{"formula": "aqueous conversion of [Zr(H3SiO4)(OH)4(H2O)]⁻ (distorted octahedral, singlet, ligand bound by 1 O, protonated at O ×3) to [Zr(H3SiO4)(OH)4]⁻ (trigonal bipyramidal, singlet, ligand bound by 1 O, protonated at O ×3)", "case": "balanced by liquid water; ligand, in any protonation state: silicate", "xc": "PBE0-D3(BJ)/SMD//B3LYP-D4 with no outer waters", "remark": "not checked against measurements", "change in standard Gibbs free energy at 25 °C [kJ mol⁻¹]": -1.6}
{"formula": "amorphous indium gallium zinc oxide with an atomic ratio of In:Ga:Zn = 4:1:1", "case": "In atom (bonded to 5 O at 2.06 to 2.19 Å) (the lower in coupling of 2 such), undefected host, quenched structure no. 1", "xc": "r2SCAN with semicore states", "remark": "such values missed their lab check, which had only other elements; a learned potential made the glass", "¹¹⁵In quadrupolar coupling constant C_Q [MHz]": -149}
{"formula": "Al(N(CH3)2)Br2* → Al(N(CH3)2)Br* + Br* on the Al/Sc-terminated Al3Sc(111) surface", "xc": "rev-vdW-DF2", "d(Al–Br) at the transition state for the bond being cleaved [Å]": 3.16, "imaginary frequency of the transition state (magnitude, rigid slab) [cm⁻¹]": 3, "net atomic Bader charges summed over the adsorbate in the transition state [e]": -1.16, "ZPE difference between transition state and initial state [eV]": -0.03}
{"formula": "Hf lattice-matched in-plane to an Ti(0001) substrate", "xc": "rev-vdW-DF2", "remark": "the same calculation in r2SCAN+rVV10 missed its lab check on wetting; the slab's magnetism may be an artefact", "energy per atom to add ML 1, referenced to strain-free bulk metal (negative if wetting) [eV]": 0.15, "incremental formation energy per atom of layer 2 vs. unstrained bulk metal [eV]": 0.26, "incremental formation energy per atom of layer 3 vs. unstrained bulk metal [eV]": 0.20, "Δγ = (E_ML/sub − E_sub − N E_bulk)/A [J/m^2]": 0.32, "E_b per atom at 1 ML vs. free atoms (positive = bound) [eV]": 6.33, "energy per atom for the first ML to go subsurface, under the outermost substrate layer [eV]": 0.16}
{"formula": "wurtzite GaN doped with Si (12.5% of cation sites), charge-compensated by cation vacancies (4.17% of cation sites)", "case": "fully relaxed, single Ga40Si6N48 SQS", "xc": "r2SCAN", "remark": "not checked against measurements", "electromechanical coupling coefficient k_t² [%]": 1.6}
{"formula": "amorphous indium gallium oxide (In:Ga = 3:1) with self-trapped holes forming a peroxide defect of charge +2", "case": "on atoms within a few Å of an O site of the highest valence state, which started with In bonds of 2.01, 2.09 and 2.11 Å, for E_C − E_F = 0, perfect film taken as zero", "xc": "HISS", "remark": "a learned potential made the glass; not checked against measurements, and a related check on crystals missed; one site in one model", "formation energy at charge +2 [eV]": 3.16}
{"formula": "a bilayer of α-In2Se3 (fourfold side down) sliding from AbBcA BaAcB to AbBcA CbBaC stacking", "case": "sites lettered from the bottom, anions in capitals", "xc": "optB86b-vdW", "remark": "not checked against measurements; rough, as the gap is nearly or fully closed; a layer's own planes slip at some shifts, so it may keep its form only by symmetry", "change in the electrostatic potential offset (upper vacuum plateau minus lower) [mV]": -30.0, "switchable P_2D (half the absolute change in vertical dipole per area) [pC/m]": 0.133}
{"formula": "dissociation of gaseous IrF(NH2)⁻ into IrF and NH2⁻", "xc": "ωB97M-V//ωB97X-D3(BJ)", "remark": "not checked against measurements; includes a large, rough spin-orbit shift", "0 K dissociation energy [eV]": 4.85}